Computed values

Task: estimate the r2SCAN result for Na substituting for K in KBS2 (space group R-3c) (1 in 6).
Answer: substitution energy 0.5 eV

Task: estimate the LDA result for P substituting for Si (site 3 of 5) in SiGe (space group Pmm2) (1 in 16) (remark: doubtful: it includes the strain energy of another functional's geometry).
Answer: substitution energy 0.4 eV

Q: What does HSE06 give for a Si dopant on an Al site in ordered ZrIn0.5Al0.5 (space group I4/mmm, no. 139) (1 in 8)?
A: The substitution energy is 0.1 eV.

Q: What does HSE06 give for a Mg dopant on a Na site in juangodoyite Na2CuC2O6 (1 in 8) (remark: doubtful: it includes the strain energy of another functional's geometry)?
A: The substitution energy is -0.2 eV.

Q: What does PBEsol give for Sc substituting for Ca (12-fold site) in Ca2AsH (space group Cmcm) (1 in 16)?
A: The substitution energy is 0.3 eV.

Task: estimate the LDA result for a Ge dopant on a Co site in B2 CoAl (1 in 16) (remark: doubtful: it includes the strain energy of another functional's geometry).
Answer: substitution energy 2.9 eV

Q: What does PBEsol give for a Sn dopant on a Pt site in L12 Pt3In (1 in 24) (remark: doubtful)?
A: The substitution energy is -0.6 eV.

Q: What does PET-OMAD-S (machine-learned potential) give for a Bi dopant on a Cu site in chalcopyrite CuInS2 (space group I-42d, no. 122) (1 in 8)?
A: The substitution energy is 2.1 eV.

Task: estimate the HSE06 result for a Co dopant on a Pd site in Pd3In (space group Pm-3m, no. 221) (1 in 24).
Answer: substitution energy -0.4 eV

Task: estimate the r2SCAN result for a W dopant on a Ga site in FeCo2Ga (space group Fm-3m, no. 225) (1 in 8).
Answer: substitution energy 0.9 eV

Q: What does LDA give for a Hg dopant on a Zn site (site 2 of 2) in BaPdZn2 (space group R3m, no. 160) (1 in 16) (remark: doubtful: it includes the strain energy of another functional's geometry)?
A: The substitution energy is -0.2 eV.

Task: estimate the LDA result for Ge substituting for Ga (10-fold site) in BaZn2Ga6 (space group P4/mmm) (1 in 24) (remark: doubtful: it includes the strain energy of another functional's geometry).
Answer: substitution energy 0.4 eV

Q: What does r²SCAN+D3(BJ)-ATM give for a Zr dopant on a Ti site in TiV5 (space group C2/m, no. 12) (1 in 4)?
A: The substitution energy is 0.6 eV.

Q: What does PBEsol give for a Ga dopant on a Hg site in Mg2HgS3 (space group Fdd2, no. 43) (1 in 4)?
A: The substitution energy is 0.1 eV.

Q: What does HSE06 give for a P dopant on a Sb site (next to 4 In) in In3Ga3As4Sb2 (space group Pmm2, no. 25) (1 in 4)?
A: The substitution energy is -0.5 eV.

Q: What does SG4 give for a Sr dopant on a La site (site 1 of 2) in MgLa3In12 (space group P4/mmm, no. 123) (1 in 6) (remark: doubtful: it includes the strain energy of another functional's geometry)?
A: The substitution energy is 0.9 eV.

Task: estimate the optB88-vdW result for a Se dopant on a S site (site 4 of 8) in Ta2NbWS8 (space group P3m1, no. 156) (1 in 32) (remark: doubtful: it includes the strain energy of another functional's geometry).
Answer: substitution energy 0.7 eV

Q: What does HSE06 give for a Pb dopant on a Ga site in ordered GaAs0.75Sb0.25 (space group I-42m, no. 121) (1 in 20) (remark: doubtful: it includes the strain energy of another functional's geometry)?
A: The substitution energy is 2.0 eV.

Task: estimate the HSE06 result for a Br dopant on an O site (next to 1 Cu) in Sr2CuO3 (space group Immm, no. 71) (1 in 15) (remark: doubtful: the run may have ended in a false, metastable or unconverged electronic or spin state).
Answer: substitution energy 2.4 eV

Q: What does PET-OMat-S+D3(BJ) (machine-learned potential) give for a Te dopant on a S site (next to 4 Cd) in ordered Cd0.5Hg0.5S0.5Se0.5 (space group P3m1, no. 156) (1 in 9)?
A: The substitution energy is 0.7 eV.

Q: What does optPBE-vdW give for a Hg dopant on a Zn site in Y4CuZn2Ga (space group R-3m, no. 166) (1 in 8) (remark: doubtful: it includes the strain energy of another functional's geometry)?
A: The substitution energy is -0.1 eV.

Q: What does SevenNet-0 (machine-learned potential) give for a P dopant on a S site (next to 1 Cd and 3 Mg) in ordered Mg0.4Cd0.6S0.6Se0.4 (space group Cm, no. 8) (1 in 9)?
A: The substitution energy is 2.2 eV.

Task: estimate the AM05 result for Fe substituting for Pt in K3PtH5 (space group P4/mbm) (1 in 4) (remark: doubtful: it includes the strain energy of another functional's geometry).
Answer: substitution energy 3.4 eV

Q: What does SevenNet-0+D3(BJ) (machine-learned potential) give for an As dopant on a Zn site in chalcopyrite ZnGeP2 (space group I-42d, no. 122) (1 in 8)?
A: The substitution energy is 1.0 eV.